DFT results

ZrCuSi2 (space group P4/nmm), neutral Zr on the Cu site, pure-element reservoirs, 32-atom supercell
functional: PET-OMAD-S (machine-learned potential)
formation energy: 1.39 eV

ZrOS (space group P213), (001) surface, 5.7 Å film
functional: LDA
remark: doubtful: it includes the strain energy of another functional's geometry
γ_surf: 1.36 J/m^2

BiSbSeTe2 (space group P1), neutral Te on the Bi site (next to 1 Se and 5 Te), pure-element reservoirs, 30-atom supercell
functional: PBE+D3(BJ)
remark: doubtful
formation energy: 1.04 eV

Ga2AlAs3 (space group P3m1), (11-20) facet, t_film = 10.2 Å
functional: GGA-PBE
EA: 4.23 eV